Mo1 Nb1 Se4 (#187) by r2SCAN+rVV10 → calculated bandgap 0.00 eV
Ir1 Se6 Ta2 (#12) by r2SCAN+rVV10 → calculated bandgap 0.00 eV
Rb2NbCl6 (Fm-3m) by HSE06 → calculated bandgap 1.47 eV
C4H16Cl2N2O10 (P21/c) by HSE06 → calculated bandgap 7.86 eV
Ag2 Cu3 Ga8 (#10) by r2SCAN → calculated bandgap 0.00 eV
C1 Ce2 N4 (#164) by HSE06 → calculated bandgap 2.20 eV
Ac2SbH3 (C2/m) by HSE06 → calculated bandgap 1.41 eV
Ce2 Cs2 Se6 Zr1 (#12) by HSE06 → calculated bandgap 2.52 eV
marrite (AgPbAsS3) by HSE06 → calculated bandgap 2.09 eV
Rh5 Sb1 Zr2 (#55) by HSE06 → calculated bandgap 0.00 eV
Mn1 Te6 Ti2 (#12) by HSE06 → calculated bandgap 0.00 eV
N2 Ti1 V1 (#123) by HSE06 → calculated bandgap 0.00 eV